According to GGA-PBEsol, barium strontium titanium oxide (BaSr$_2$Ti$_3$O$_9$) [P4/mmm, no. 123] ((100)-plane biaxial strain: -0.5%) has an E$_{strain}$ of 0.830 meV/atom and an average of the two in-plane principal stresses (tension taken as positive) of -1.930 GPa.